DFT results

Cl-terminated (-111) surface of monoclinic HfO2 with 9.2 Cl atoms per nm², reaction Hf* + 4 Cl* + 3 H2O(g) → Hf vacancy + HfCl(OH)3(g) + 3 HCl(g) at a top Hf atom (originally bonded to 4 O and 3 Cl), 1.31 nm² surface cell
functional: HSE06-D3(BJ)//r²SCAN+rVV10
remark: r2SCAN+rVV10 missed its lab check on which materials etch; includes the strain of a crowded layer; may include a rearrangement of the surface
ΔE_rxn per atom removed (overall reaction): 2.94 eV

(101) surface of α-cristobalite SiO2 bearing 2.4 trimethylsiloxy and 2.4 OH groups per square nanometer, N atom (in a molecule with no bond to the surface; bonded to H, C and N; donating an H bond to O) of intact adsorbed 1,2,4-triazole, areal coverage of 0.61 per square nanometer
functional: PBEsol ΔSCF on r²SCAN+rVV10 geometries
remark: its lab check passed, but had no case like this; one of several forms of this termination
N 1s BE (vs. E_vac of the adsorbate-free surface, one-point calibration to experiment): 406.26 eV